Calculated properties

tantalum at a Σ5 (001) twist grain boundary in face-centered cubic rhodium, substituting for Rh, 2.77 solute atoms per nm² by r2SCAN (remark: the solute changed the boundary's structure) → minimum Ta-Rh distance 2.66 Å, net atomic charge of the Ta solute from Bader analysis 1.64 e, segregation-induced normal expansion of the grain boundary, relative to the undecorated boundary 0.05 Å